DFT results

AlCLi (F4̄3m) by r2SCAN meta-GGA -> density ρ 2.61 g/cm3, formation energy ΔEcp relative to the most competing phases 30 meV atom⁻¹, cohesive energy 4.47 eV/atom
(100) As₁₆Fe₇Mo surface (P2/m) by r2SCAN meta-GGA -> surface energy σ 1.1 J/m²
TaIr2 (Pnma) by r2SCAN meta-GGA -> bulk modulus K 320 GPa
α-O₄SiZn₂ by HSE06 hybrid DFT -> ΔHf -2.2 eV/atom; vs experiment: formation enthalpy -1636.7 kJ/mol (298 K)
In₅O₁₈RhTe₃ (C2) by r2SCAN+rVV10 -> rigidity modulus 72 GPa, Young modulus 191 GPa
Ge₄Se₃Te (R3m) by r2SCANh -> magnetization M 0.0 μB/atom
BeO₄Zn₃ (I4̄2m) by the study of doping limits (r2SCAN, against HSE06's band edges) -> VBM-referenced Fermi energy at the hole-doping limit 0.48 eV, n-type doping limit (E_CBM − EF) -1.01 eV
(011) CoNi₃Si₄ surface (Pm) by r2SCAN meta-GGA -> r2SCAN molecular adsorption energy of H₂O -0.62 eV
BiOY (P4/nmm) by r2SCAN meta-GGA -> magnetization M 0.0 μB/atom
BiCsO₆RaTe (P4₂/mmc) by r2SCAN meta-GGA -> density ρ 8.18 g/cm3, cohesive energy 4.11 eV/atom
GdCu11AlNb3O16 (P1), (111) surface by r2SCAN meta-GGA -> surface energy σ 0.5 J/m²
Li₂MoO₄ (I4̄2d) by r2SCAN+U -> bulk modulus K 52 GPa
Ge₂HfNi₄Sc₂Si₂ (Immm) by r2SCAN meta-GGA -> magnetization M 0.0 μB/atom
CsPd₂Sb₂ (I4/mmm) by r2SCAN+rVV10 -> V/N 29 Å^3/atom
Au₂Rh₃Zr (P3̄m1), compare: mixture by DFT-LDA -> V_LDA 15.25 Å^3/atom, LDA formation energy -0.446 eV/atom
O₁₁Ta₄Tl₂ (C2/c) by HSE06 hybrid DFT -> V/N 13 Å^3/atom
Li23Zr12N23 (P1) by r2SCAN meta-GGA -> density ρ 4.31 g/cm3, formation energy ΔEcp relative to the most competing phases 29 meV atom⁻¹, cohesive energy 4.99 eV/atom
Ni₂TiZr (Amm2) by r2SCAN meta-GGA -> current spin polarisation (positive for majority spin) 0.00 %, ħω_p (minimum over directions) 2.96 eV, intraband plasma frequency maximised over crystal directions 3.78 eV, resistivity–MFP product 16.6 10⁻¹⁶ Ω m², (ρλ)_min (best transport axis) 12.6 10⁻¹⁶ Ω m², resistivity times electron mean free path along the axis where the product is largest 19.7 10⁻¹⁶ Ω m²
(104) Al₂Co₃Rh₃ surface (P4/mmm) by r2SCAN meta-GGA -> E_vac − EF 4.8 eV
AgFHPS (P2₁/c) by HSE06 hybrid DFT -> calculated Eg 3.4 eV
BF₁₆Mg₆Rb (P1̄) by r2SCAN meta-GGA -> magnetization M 0.0 μB/atom
FeGe₂ (I4/mcm) by r2SCAN meta-GGA -> density ρ 7.77 g/cm3, formation energy ΔEcp relative to the most competing phases 127 meV atom⁻¹, cohesive energy 4.04 eV/atom, D(EF) 0.15 per eV per atom; vs experiment: density 7.7 g/cm³ (tetragonal)
Ni3Pd2Ga10 (R-3m), (01-15) surface, no spin by r2SCAN meta-GGA -> surface energy σ 1.1 J/m²
CuHgInTe₃ (Cm) by HSE06 hybrid DFT -> calculated Eg (direct) 0.53 eV, calculated Eg^SOC 0.31 eV
TiSnF8 (P21), (001) surface by r2SCAN+U+rVV10 -> surface energy σ 0.1 J/m²
Pb26HgSe27 (Fm-3m), no spin by HSEsol -> V/N 28 Å^3/atom
Ca₃GeS₂Se₂ (Cmc2₁) by r2SCAN+rVV10 -> V/N 24 Å^3/atom
LiSr₄Tl₁₂ (Im3̄m) by r2SCAN meta-GGA -> ΔHf -0.3 eV/atom
MoSeTe (P2₁/c) by HSE06 hybrid DFT -> calculated Eg 0.0 eV
C₈ErMo₁₅ (P1) by r2SCAN meta-GGA -> rigidity modulus 143 GPa, Young modulus 368 GPa
Ni₃Sc (P4̄m2), elements: metals by r2SCAN meta-GGA -> lowest E_f (antisite pair) 0.17 eV
LaNaO₄Si (Pnma) by r2SCAN meta-GGA -> ΔHf -3.2 eV/atom